Calculated properties

When the cleavage of the Zn–O bond in the Zn(OH)(H2O)2–OZn(OH)(H2O)2 cluster (a model of In, Ga, Zn or Sn oxide, e.g. IGZO or ITO) by aqueous HF2⁻ (explicit solvation by 3 further H2O, 1 mol dm⁻³ etchant, mechanism in which the metal first coordinates the new ligand) is calculated with r²SCAN-D4/SMD//B3LYP-D4 (remark: this method missed its lab check; the metal has fewer neighbors than in many solids, so may react far more easily than its film; the metal may hold too few waters; ωB97M-V's barriers on metals are below measured ones; forms with a further bridge, which can be much lower, were left out), the Gibbs energy barrier at 25 °C (largest rise from the reactants or any minimum reached first, even off the path) is 44.4 kJ/mol and the log10 of the Eyring rate per bond in s⁻¹ (25 °C, 1 mol/L of etchant) is 5.0.
When a free-standing (101) film of 10 cation layers cut from polar orthorhombic (Pca21) HfO2 (polar axis c, bare) is calculated with r²SCAN+rVV10 (remark: not checked against measurements), the energy of the crystal that it was cut from relative to the bulk monoclinic (P21/c) phase is 44.8 meV per cation.
We ran ωB97M-V//ωB97X-D3(BJ) on the gas-phase dissociation MoEtCl → MoCl + C2H5 (remark: not checked against measurements) and found that its bond dissociation energy at 0 K is 2.47 eV.
When an In atom (bonded to 6 O; 3.24 Å from the defect) at interstitial H (charge +1; as a hydroxyl; nearest metals In at 2.7 Å, Ga at 2.7 Å, In at 2.8 Å, In at 2.8 Å and Ga at 3.2 Å) in amorphous mixed oxide of indium, gallium and zinc in the atomic proportions 4:2:3 is calculated with LAK on r²SCAN geometries (remark: such values missed their lab check, which had only other elements; a learned potential made the glass), the quadrupole coupling C_Q of ¹¹⁵In is -306 MHz.
When one Ar atom in AlN with an amorphous structure (bottleneck geometry for a single cell: centre to nearest atom of the empty glass 1.41 Å, shortest guest–glass separation Ar···Al 2.11 Å) is calculated with r²SCAN+rVV10 (remark: a learned potential made the glass; bonds of the glass change; one of the path's saddles is unconfirmed, so the barrier may be too low; a lower path may be missing), the length of the hop over the barrier is 0.8 Å, the largest net move of an atom of the glass in the hop over the barrier is 1.5 Å, the barrier of that single hop from its shallower side (at coarser settings) is 1.77 eV and the barrier of that single hop from its deeper side (at coarser settings) is 2.35 eV.
When the etch step (*O)3Si(CH3) + HCl(g) → (*O)3SiCl + CH4(g) (HCl replacing CH3) on amorphous SiO2 with 4.1 Si-CH3 per nm² (at the Si that starts bonded to O at 1.61, O at 1.64, O at 1.66 and C at 1.84 Å, whose 1.84 Å bond breaks, 1.45 nm² cell) is calculated with HSE06-D3(BJ)//r²SCAN+rVV10 with a CCSD(T) cluster correction (remark: not checked against measurements; one patch of a glass that a learned potential made; one site of one small amorphous model), the adsorption energy before reaction (negative if bound) is -0.36 eV.
We ran LAK on r²SCAN geometries on an O atom (bonded to 4 Zn at 1.92 to 2.02 Å) (the higher in coupling of 2 such) in a-InZnO (In:Zn = 1:5) (quenched sample no. 2, free of defects) (remark: such values missed their lab check; a learned potential made the glass) and found that its quadrupole coupling C_Q of ¹⁷O is 1.66 MHz.
When acetic acid adsorbed on hydroxylated monoclinic ZrO2(-111), with 4.5 bridging OH per nm² (1.33 nm² cell) is calculated with ωB97M-V//r²SCAN+rVV10 (remark: not checked against measurements; includes a rearrangement of the surface), the molecular adsorption energy (negative if bound) is -1.49 eV.